First-principles data

We ran PBEsol on the band of the O-H stretch of hydrogen-bonded OH bonded to Si (one mode per cell) at the reacting site after the step O-MoCl4* + H2O → O-MoCl3(OH)* + HCl (earlier: MoCl5 binds at O-H and loses Cl as HCl) on α-cristobalite SiO₂(101) slab bearing 4.9 single silanols (≡Si-OH) per square nanometer of surface (cell area 1.6 nm²) (remark: such values missed their lab check in r2SCAN+rVV10; the product may have lower forms) and found that its harmonic wavenumber is 3387 cm-1. We ran PBEsol on the band of the bend of GeH bonded to Ge and two Si (2 modes per cell) at the reacting site after the step SiH2Cl2(g) → SiHCl2* + H* (at two bonded surface atoms (bare Ge and bare Ge)) on otherwise H-covered Si(110) (1.3 nm² cell) (remark: the product may have lower forms) and found that its harmonic wavenumber (intensity-weighted mean) is 549 cm-1.